According to transition-state theory on optB88-vdW//r2SCAN+rVV10, the reaction SiMe2(nBu)(NMe2) → C8H20NSi* + H* (by C-H scission; SiMe2(nBu)(NMe2) = butyl(dimethylamino)dimethylsilane) on clean (0001) facet of Ru (1.01 nm² surface unit cell, gas-phase pressure of 10 Pa) (remark: r2SCAN+rVV10 missed its lab check on sticking probabilities; assumes that the H is carried off; crowded by its periodic images) has a log10 of net reaction events per site per second at 150 °C, disregarding competing reactions of 4.3, a log10 of net reaction events per site per second at 250 °C, disregarding competing reactions of 4.3, a log10 of net reaction events per site per second at 350 °C, disregarding competing reactions of 4.2 and a log10 of net reaction events per site per second at 450 °C, disregarding competing reactions of 4.0.
According to transition-state theory on ωB97M-V//r2SCAN+rVV10, the reaction O-H* + Mo(PhEt)2 → O-Mo(PhEt)(PhEt·H)* (Mo(PhEt)2 = bis(ethylbenzene)molybdenum) at a full inhibitor layer of bis(dimethylamino)dimethylsilane (bound by SiMe2(NMe2)2 + H* → SiC4H12N* + C2H7N; 2.1 per nm²), less one molecule per cell, on a-SiO2 slab with 4.1 surface OH per nm² (1.45 nm² surface unit cell, gas-phase pressure of 10 Pa) (remark: not checked against measurements; a lower path may exist; a spectator ligand has slipped on or left its metal; an unconfirmed saddle; one patch of a glass that a learned potential made; the reference layer relaxed to a lower form; the slab has a lower form; with estimated vibrations) has a kB T² d ln k/dT for the reaction from the adsorbed state at 250 °C of 2.75 eV, a log10 of the rate constant from the adsorbed state in s⁻¹ at 250 °C of -13.8, a log10 of the back-reaction rate constant in s⁻¹ at 250 °C of -4.7 and a decadic logarithm of the reaction probability per incident molecule at 250 °C of -23.2.
According to r2SCAN+rVV10//rev-vdW-DF2, the reaction 5 Ni(CH2CHCH2)2(g) + 3/2 [AlCl3]2(g) → Ni5Al3(s) + 11/2 C2H4(g) + 19/2 C2H2(g) + 9 HCl(g) (remark: this method missed its lab check, putting depositions too far uphill) has an E_elec(products) − E_elec(reactants) of 27.80 eV, a free energy change of the reaction at 200 °C, 1 bar of each gas of 13.62 eV, a free energy change of the reaction at 300 °C, 1 bar of each gas of 11.02 eV and a free energy change of the reaction at 400 °C, 1 bar of each gas of 8.43 eV.
According to HSE06 hybrid DFT, an interface-adjacent O vacancy for o-Hf0.5Zr0.5O2(100) on a-SiO2 (5.7 Å from interface 2 on the o-Hf0.5Zr0.5O2 side, site with 2 Hf and 1 Zr neighbours) (remark: one site in one model; shallow levels aren't counted; the defect moves or rebonds away from this site) has a favored charge state at EF = EV of orthorhombic Hf0.5Zr0.5O2 of 2 e and a most stable charge state for EF at the conduction band minimum of orthorhombic Hf0.5Zr0.5O2 of -2 e.
At the scalar-relativistic PBE0 level, an isolated neutral P–Mn atom pair (lowest state found, E(AB) − E(A) − E(B)) (remark: not checked against measurements) shows a pair potential V(r) at r = 1.1 Å of 38.66 eV, a pair potential V(r) at r = 1.2 Å of 24.55 eV, a pair potential V(r) at r = 1.3 Å of 15.37 eV, a pair potential V(r) at r = 1.4 Å of 9.174 eV, a pair potential V(r) at r = 1.5 Å of 5.155 eV and a pair potential V(r) at r = 1.6 Å of 2.592 eV.
At the r2SCAN meta-GGA level, a single H trapped at an O vacancy in amorphous In–Zn–O with an In:Zn cation ratio of 1:5 (q = -1, H–Zn = 1.64 and 1.81 Å, nearest O at 2.67 Å from H) (remark: a learned potential made the glass; this method's wavenumbers just missed their lab check) shows an ω_max of H (harmonic) of 1471 1/cm and a net Bader charge of H of -0.48 e.
According to r2SCAN with half a core hole, an O atom (neighbours Zn at 1.92 Å (which has 5 O), In at 2.00 Å (5 O), In at 2.06 Å (6 O)) in amorphous mixed oxide of indium, gallium and zinc in the atomic proportions 4:1:1 (pristine, quenched model 2, 1 eV broadening, energies calibrated against the measured ZnO peak) (remark: not checked against measurements; a learned potential made the glass) has an O K-edge absorption cross section at the 1st of 2 peaks of 1.08 Mb and an O K-edge XAS intensity at the top of peak 2 of 2 (as a cross section) of 0.62 Mb.
At the r2SCAN on r2SCAN+rVV10 geometries level, intact adsorbed W(CO)6 on hydroxylated (-111) surface of monoclinic HfO2 with 2.3 terminal and 2.3 bridging OH groups per nm² (0.76 nm⁻² coverage) (remark: a bond of the surface opens) shows an adsorbate-induced vacuum level shift relative to the adsorbate-free surface of 0.36 eV.
At the optB88-vdW//rev-vdW-DF2 level, the reaction H2* → 2 H* on Ir(111) precovered with 1.2 (MeCp) per nm² (supercell area of 1.61 nm²) (remark: the same calculation in rev-vdW-DF2 missed its lab check on clean surfaces' barriers; a stray imaginary mode, so a lower structure may lie near; the saddle is mainly another motion than the bond's breaking; the clean surface's cell may differ in width; the clean surface's value is doubtful) shows an ETS(covered) − ETS(clean), both relative to the gas phase of 0.04 eV.
At the r2SCAN ΔSCF level, a metal with a share of the trapped electrons at an O vacancy holding one H (charge -1; with two electrons trapped on metals) in InGaZnO4 (amorphous) (remark: not checked against measurements; a learned potential made the glass; some sites may ionize in a larger cell; some sites include a lasting rearrangement of the glass; most sites are probably less stable than at charge +1) shows a Zn 2p binding energy shift scatter (1σ, 19 sites where the selected atom is Zn) of 0.34 eV.
At the RPBE//rev-vdW-DF2 level, adsorbed CN on Hf/N-terminated HfN(100) (remark: the same calculation in rev-vdW-DF2 missed its lab check; the program warned about an electronic state) shows a ΔEf (vs. CH4(g), NH3(g), H2(g)) of 1.75 eV.
According to rev-vdW-DF2//r2SCAN+rVV10, the etch reaction GaF3(s) + 3 CH4(g) → Ga(CH3)3(g) + 3 HF(g) of bulk GaF3 (R-3c) (remark: only r2SCAN+rVV10 has a lab check's verdict) has an overall ΔE per removed atom of 5.06 eV.